r2SCAN+U+rVV10 gives SnVF₄ (P2₁/c) a density of 4.75 g/cc, an energy above the convex hull of competing phases of 51 meV atom⁻¹ and an electronic density of states at the Fermi level N(EF) of 0.12 per eV per atom.
r2SCAN+rVV10 gives GeNb2O7 (P21/c) a calculated electronic band gap of 2.54 eV.
GGA-PBEsol gives Sc27WIn6Al20 (Pm-3m) a calculated electronic band gap of 0.00 eV.
r2SCAN meta-GGA gives Ta₂Mo₂C₃ (011̄8) (R3̄m) a γ_surf of 2.05 J m-2.
r2SCAN meta-GGA gives MgHfZn₂ (P6₃/mmc) a density of 7.91 g/cc, an energy above the convex hull of competing phases of 125 meV atom⁻¹, an atomisation energy per atom of 2.84 eV per atom and an electronic density of states at the Fermi level N(EF) of 0.31 per eV per atom.
r2SCAN+rVV10 gives ScSbSe₂ (C2/m) an E_form of -1.25 eV per atom.
AFQMC on cohesion (with the RPA's size correction) gives AgCuAl2O4 (P-6m2) an atomisation energy per atom calculated with AFQMC of 5.32 eV per atom and a ratio of the correlation contribution to the total cohesive energy of 37 %.
r2SCAN meta-GGA predicts that Ba₃Cr₂S₇ (P2₁/m) has a calculated direct gap Eg^dir of 0.38 eV.
r2SCAN meta-GGA gives BaV₃Rh₅ (P2₁/m) an E_form of -0.31 eV per atom.
In the lab, MnB2 (P6/mmm) shows a work function of 4.14 eV (probably effective work function, thermionic emission). r2SCAN meta-GGA predicts that the (10-10) surface of ReB2-type MnB2 (P63/mmc) has a WF of 4.13 eV.
HSE06 hybrid DFT predicts that MgBeH₄ (I4₁/a) has a calculated electronic band gap of 4.66 eV.
r2SCAN meta-GGA predicts that CaPtGa₂O₅ (P2₁/m) has a calculated direct gap Eg^dir of 1.90 eV.